Computed values

## HfMoZr4N6 in Pm
r2SCAN results
avg. distance from Hf to its 6 NNs: 2.250 angstrom
avg. distance from Mo to its 6 NNs: 2.278 angstrom

## monoclinic Hf4ZrSSe9 in Cm
r2SCAN+D3(BJ) results
avg. distance from Hf to its 6 NNs: 2.656 angstrom
avg. distance from Zr to its 6 NNs: 2.648 angstrom

## HfTiNbTe6 in Cm
r2SCAN+D3(BJ) results
avg. distance from Hf to its 6 NNs: 2.852 angstrom
avg. distance from Ti to its 6 NNs: 2.778 angstrom

## LiHfZrN3 in C2/m
r2SCAN results
avg. distance from Hf to its 6 NNs: 2.218 angstrom
avg. distance from Zr to its 6 NNs: 2.239 angstrom

## monoclinic Hf2VTe6 in C2/m
rVV10 results
avg. distance from Hf to its 6 NNs: 2.897 angstrom

## monoclinic In2HfSe3 in P2_1/m
rev-vdW-DF2 results
avg. distance from Hf to its 6 NNs: 2.697 angstrom

## orthorhombic Hf3ZrP3O in Imma
r2SCAN results
avg. distance from Hf to its 6 NNs: 2.543 angstrom

## monoclinic Hf3S3Se2Te in Cm
r2SCAN+rVV10 results
avg. distance from Hf to its 6 NNs: 2.658 angstrom

## triclinic Y4HfZr2O12 in P-1
r2SCAN results
avg. distance from Hf to its 6 NNs: 2.088 angstrom